Calculated properties

ReIn (P6/mmm) was studied in LAK, where its electronic DOS in a window of about ±0.2 eV centered on the Fermi energy equals 0.332 states/eV per atom.
Within r2SCAN, orthorhombic nickel monosilicide (Pnma) (remark: doubtful) is found to have an electronic DOS in a window of about ±0.2 eV centered on the Fermi energy of 0.234 states/eV per atom.
Within PBEsol, MgYCu₂Si₂ (P3̄m1) (on the lattice of MgYPt2Si2) is found to have an electronic DOS in a window of about ±0.2 eV centered on the Fermi energy of 0.343 states/eV per atom, a free-carrier plasma energy averaged over all directions of 4.781 eV, an ωp (basal plane) of 4.470 eV, a Drude ħω_p (c-axis component) of 5.348 eV, an orientationally averaged ρλ figure of merit of 14.74 10⁻¹⁶ Ω m² and a (ρλ)_ab of 17.07 10⁻¹⁶ Ω m².
ZrTiNbAu (P4mm) was studied in r2SCAN, where its electronic DOS in a window of about ±0.2 eV centered on the Fermi energy equals 0.998 states/eV per atom.
NbRuIrCo (Pmmm) (+1.6% biaxial strain in the (001) plane, other dimensions held) was studied in rMS-RPBEl, where its electronic DOS in a window of about ±0.2 eV centered on the Fermi energy equals 0.784 states/eV per atom, its Fermi velocity averaged over the Fermi surface equals 4.096 10⁵ m/s, its E_strain equals 13.45 meV/atom and its average of the two in-plane principal stresses (tension taken as positive) equals 9.818 GPa.
MgIr₂Sn₂ (P3̄m1) was studied in optB88-vdW, where its electronic DOS in a window of about ±0.2 eV centered on the Fermi energy equals 0.408 states/eV per atom.
SrPdRhGe₂ (I4̄m2) was studied in LDA (VWN), where its electronic DOS in a window of about ±0.2 eV centered on the Fermi energy equals 0.691 states/eV per atom.
Within r2SCAN, ScTaP₂ (I4₁/amd) is found to have an electronic DOS in a window of about ±0.2 eV centered on the Fermi energy of 0.464 states/eV per atom.
Within PBEsol, AgPt₂Ga (I4/mmm) is found to have an electronic DOS in a window of about ±0.2 eV centered on the Fermi energy of 0.262 states/eV per atom, a Fermi velocity averaged over the Fermi surface of 9.639 10⁵ m/s, a free-carrier plasma energy averaged over all directions of 6.928 eV, an ωp (basal plane) of 6.141 eV, a Drude ħω_p (c-axis component) of 8.280 eV and an orientationally averaged ρλ figure of merit of 10.82 10⁻¹⁶ Ω m².
Lu₄CS₃ (I4/mmm) was studied in LDA, where its electronic DOS in a window of about ±0.2 eV centered on the Fermi energy equals 0.286 states/eV per atom.
Within HISS, Zr6MoW3 (Amm2) (remark: doubtful: this method may have relaxed the cell to another structure than the given one) is found to have an electronic DOS in a window of about ±0.2 eV centered on the Fermi energy of 0.568 states/eV per atom.
CaLa₂Zn (P4/mmm) was studied in MS-PBEl, where its electronic DOS in a window of about ±0.2 eV centered on the Fermi energy equals 1.065 states/eV per atom and its Fermi velocity averaged over the Fermi surface equals 2.472 10⁵ m/s.
Ni₅Al₃ (Cmmm) (+3% biaxial strain in the (010) plane, other dimensions held) was studied in r2SCAN+rVV10, where its electronic DOS in a window of about ±0.2 eV centered on the Fermi energy equals 0.481 states/eV per atom, its E_strain equals 24.72 meV/atom and its average of the two in-plane principal stresses (tension taken as positive) equals 10.91 GPa.
Ti2N (R-3m) was studied in PBEsol, where its electronic DOS in a window of about ±0.2 eV centered on the Fermi energy equals 0.790 states/eV per atom and its Fermi velocity averaged over the Fermi surface equals 3.110 10⁵ m/s.
Within WC, Mn3Co (Pm-3m) (remark: doubtful) is found to have an electronic DOS in a window of about ±0.2 eV centered on the Fermi energy of 1.384 states/eV per atom and a Fermi velocity averaged over the Fermi surface of 2.808 10⁵ m/s.
YOs₂GeAs (I4mm) was studied in r2SCAN, where its electronic DOS in a window of about ±0.2 eV centered on the Fermi energy equals 0.357 states/eV per atom.
Within v2-sregTM, PtVTe₃S (P3m1) is found to have an electronic DOS in a window of about ±0.2 eV centered on the Fermi energy of 0.590 states/eV per atom, an electron spin polarization in an energy window around EF of 52.48 % and a largest on-site spin moment of 1.794 Bohr magnetons.
Rh₂CuAl₃ (P3m1) was studied in rMS-RPBEl, where its electronic DOS in a window of about ±0.2 eV centered on the Fermi energy equals 0.523 states/eV per atom.
Within r2SCAN+rVV10, HfZr₂CN₂ (Imm2) is found to have an electronic DOS in a window of about ±0.2 eV centered on the Fermi energy of 0.267 states/eV per atom.
Within vdW-DF3-opt1, Sc2PBi (P63/mmc) (at 1.5 GPa) is found to have an electronic DOS in a window of about ±0.2 eV centered on the Fermi energy of 0.620 states/eV per atom.
Within PBEsol, Ga3PAsSb (P3m1) is found to have an electronic DOS in a window of about ±0.2 eV centered on the Fermi energy of 0.035 states/eV per atom, a VRH shear modulus G of 38.76 GPa, a Hill Young's modulus EH of 97.05 GPa, a second-order elastic constant C11 of 120.9 GPa, a second-order elastic constant C12 of 39.90 GPa and a second-order elastic constant C13 of 32.06 GPa.
Within PBEsol, TiMoNbIr (F4̄3m) is found to have an electronic DOS in a window of about ±0.2 eV centered on the Fermi energy of 0.645 states/eV per atom, a Fermi velocity averaged over the Fermi surface of 3.050 10⁵ m/s, a VRH shear modulus G of 104.6 GPa, a Hill Young's modulus EH of 274.1 GPa, a second-order elastic constant C11 of 415.8 GPa and a second-order elastic constant C12 of 154.6 GPa.
Within r2SCAN+SOC, WMoRu3Ir3 (Amm2) is found to have an electronic DOS in a window of about ±0.2 eV centered on the Fermi energy of 0.492 states/eV per atom.
TiMoSi (P6̄2m) was studied in M11-L (remark: doubtful: the average over energy may be far from the value at the Fermi level itself, and can even change the other way), where its electronic DOS in a window of about ±0.2 eV centered on the Fermi energy equals 0.841 states/eV per atom.
YZrF₆ (Fm3̄m) (+1.5% uniaxial strain along [110]) was studied in r2SCAN, where its electronic DOS in a window of about ±0.2 eV centered on the Fermi energy equals 0.971 states/eV per atom, its E_strain equals -0.157 meV/atom and its uniaxial stress (+ tensile, − compressive) equals -0.110 GPa.
Within AM05, Zr₂SiSb₃ (P4̄m2) is found to have an electronic DOS in a window of about ±0.2 eV centered on the Fermi energy of 0.323 states/eV per atom.
Pt5In (P-62m) (+0.8% biaxial strain in the (0001) plane) was studied in PBEsol, where its electronic DOS in a window of about ±0.2 eV centered on the Fermi energy equals 1.078 states/eV per atom, its E_strain equals 1.707 meV/atom and its average of the two in-plane principal stresses (tension taken as positive) equals 2.187 GPa.
V₄GeSiN₂ (P6̄m2) was studied in r2SCAN, where its electronic DOS in a window of about ±0.2 eV centered on the Fermi energy equals 0.812 states/eV per atom.
TiCuAl₅ (P4/mmm) was studied in OFR2, where its electronic DOS in a window of about ±0.2 eV centered on the Fermi energy equals 0.582 states/eV per atom.
Within PBEsol, HfZrO (P3m1) is found to have an electronic DOS in a window of about ±0.2 eV centered on the Fermi energy of 0.294 states/eV per atom, a Fermi velocity averaged over the Fermi surface of 5.175 10⁵ m/s, a VRH shear modulus G of 100.0 GPa, a Hill Young's modulus EH of 253.6 GPa, a second-order elastic constant C11 of 321.4 GPa and a second-order elastic constant C12 of 99.60 GPa.
Sn3Ge5 (Cm) (+3% biaxial strain in the (001) plane, other dimensions held) was studied in N12, where its electronic DOS in a window of about ±0.2 eV centered on the Fermi energy equals 0.073 states/eV per atom.
TaPt₂ (Cmcm) (+0.75% uniaxial strain along [100]) was studied in optB88-vdW, where its electronic DOS in a window of about ±0.2 eV centered on the Fermi energy equals 0.419 states/eV per atom, its E_strain equals 0.844 meV/atom and its uniaxial stress (+ tensile, − compressive) equals 2.214 GPa.